First-principles data

Within r2SCAN+rVV10, harmonic, GaSi2Sb in I-42d (element: Si) is found to have a one-dimensional root-mean-square displacement of silicon at 298 K from r2SCAN of 0.092 Å.